crystal, system, method, remark, result
Ir(C₂H₄)₂(acac) on Ir(211) with 2.2 Si atoms nm⁻² preadsorbed, "1.82 nm² cell, acac: acetylacetonate", rev-vdW-DF2, an adsorbed state may be short-lived, net Bader charge on the adsorbate -0.68 e; work function change on adsorption -0.87 eV; highest harmonic wavenumber of the adsorbate 3108 cm-1
"Si2H6 adsorbed on Si(100)-(2×1), with one NH2 and one H on each dimer, and every NH2 on the same side of the row", "coverage 0.85 per nm², intact", r2SCAN+rVV10, "at best metastable, as a reacted form is lower in r2SCAN+rVV10; some Bader basins are ill defined", net Bader charge on the adsorbate -0.01 e
adsorbed Ta atom on the Si-terminated TaSi₂(101̄2) surface precovered with 3.9 Cl atoms/nm², supercell area of 1.53 nm², rev-vdW-DF2, an adsorbed state may be short-lived, net Bader charge on the adsorbate 0.53 e; work function change on adsorption 0.00 eV; highest harmonic wavenumber of the adsorbate 150 cm-1
CF₂ on chlorinated α-Al₂O₃(0001) whose surface carries 5.1 terminal Cl and 5.1 bridging OH groups per square nanometre, "non-dissociative adsorption, θ = 0.73 nm⁻²", r2SCAN+rVV10, "at best metastable, as a reacted form is lower in r2SCAN+rVV10; a bond of the surface opens", net Bader charge on the adsorbate -0.24 e; vacuum level shift on adsorption 0.15 eV